{"formula": "Cs₃NaMoWO₈", "sg": "#156", "case": "+1% (0001) biaxial strain, out-of-plane dimension fixed", "xc": "DFT-PBEsol", "strain energy per atom [meV per atom]": 0.776, "mean in-plane stress σ∥ (positive = tensile) [GPa]": 0.606}
{"formula": "CaAuLi", "sg": "#44", "case": "at 3 GPa", "xc": "DFT-r2SCAN", "min. optical phonon freq. at Γ (imag. as negative) [cm⁻¹]": 55.97}